{"formula": "ordered Hf0.5Zr0.5O2", "sg": "No. 7", "case": "La_{Zr}–Y_{Hf}, ordered mixed crystal", "xc": "DFT (r2SCAN)", "remark": "the host may rearrange around La_Zr–Y_Hf(+1)", "(+/0) CTL above the VBM [eV]": 0.06}
{"formula": "GeAsS", "sg": "Pnna", "case": "P on S's site", "xc": "r²SCAN+rVV10 with HSE06 band edges", "(+/0) CTL above the VBM [eV]": 0.68, "(+/0) CTL below the CBM [eV]": 1.91, "(0/-) CTL above the VBM [eV]": 1.15, "(0/-) CTL below the CBM [eV]": 1.44}
{"formula": "Ba2TeSe2", "sg": "No. 139", "case": "P_{Se}", "xc": "hybrid DFT (HSE06)", "(+/0) CTL above the VBM [eV]": 0.25, "(+/0) CTL below the CBM [eV]": 1.72, "(0/-) CTL above the VBM [eV]": 0.61, "(0/-) CTL below the CBM [eV]": 1.35}
{"formula": "Al7BN8", "sg": "No. 8", "case": "As_{i}", "xc": "r²SCAN with HSE06 band edges", "(+/0) CTL above the VBM [eV]": 2.83, "(+/0) CTL below the CBM [eV]": 2.25, "(0/-) CTL above the VBM [eV]": 3.29, "(0/-) CTL below the CBM [eV]": 1.80, "(-/2-) CTL above the VBM [eV]": 4.40, "(-/2-) CTL below the CBM [eV]": 0.69}
{"formula": "K3(SeO4)F", "sg": "I4/mcm", "case": "F on O's site", "xc": "r²SCAN with HSE06 band edges", "(+/0) CTL above the VBM [eV]": 2.61, "(+/0) CTL below the CBM [eV]": 3.60, "(0/-) CTL above the VBM [eV]": 3.16, "(0/-) CTL below the CBM [eV]": 3.05}
{"formula": "orthorhombic calcium titanate", "case": "Li_{Ca}", "xc": "DD-RSH-CAM", "remark": "By its imaginary polar vibration the perfect crystal would distort at 0 K, and these numbers are for the undistorted form", "(2+/+) CTL above the VBM [eV]": 1.42, "(2+/+) CTL below the CBM [eV]": 3.52, "(+/-) CTL above the VBM [eV]": 1.52, "(+/-) CTL below the CBM [eV]": 3.42}
{"formula": "silver hexaselenohypodiphosphate", "sg": "No. 19", "case": "I_{Se}, at (0.21, 0.88, 0.74), Wyckoff 4a", "xc": "hybrid DFT (HSE06)", "(+/0) CTL above the VBM [eV]": 0.80, "(+/0) CTL below the CBM [eV]": 1.08, "(0/-) CTL above the VBM [eV]": 0.94, "(0/-) CTL below the CBM [eV]": 0.94}
{"formula": "Mg6SnO8", "sg": "No. 225", "case": "Mg_{Sn}", "xc": "DD-RSH-CAM", "remark": "further charges may be stable; The perfect crystal gains by a distortion that a defect or a carrier set off in another calculation, so it is probably unstable at 0 K, and these numbers are for the undistorted form", "(-/2-) CTL above the VBM [eV]": 3.21, "(-/2-) CTL below the CBM [eV]": 4.30}
{"formula": "ordered In0.25Al0.75Sb", "sg": "No. 215", "case": "V_{In}", "xc": "hybrid DFT (HSE06)", "remark": "further charges may be stable", "(2-/3-) CTL above the VBM [eV]": 0.88, "(2-/3-) CTL below the CBM [eV]": 0.63}
{"formula": "Zn3GaAlSe6", "sg": "No. 146", "case": "V_{Ga}", "xc": "r²SCAN with HSE06 band edges", "(2-/3-) CTL above the VBM [eV]": 1.73, "(2-/3-) CTL below the CBM [eV]": 0.85}
{"formula": "gallium nitride", "case": "Ru_{Ga}", "xc": "hybrid DFT (HSE06)", "remark": "further charges may be stable", "(2+/+) CTL above the VBM [eV]": 0.47, "(2+/+) CTL below the CBM [eV]": 2.73, "(+/0) CTL above the VBM [eV]": 2.48, "(+/0) CTL below the CBM [eV]": 0.72}
{"formula": "ilmenite TiSnO3", "case": "Sn_{i}", "xc": "r²SCAN+rVV10 with HSE06 band edges", "remark": "further charges may be stable", "(2+/+) CTL above the VBM [eV]": 1.28, "(2+/+) CTL below the CBM [eV]": 0.61}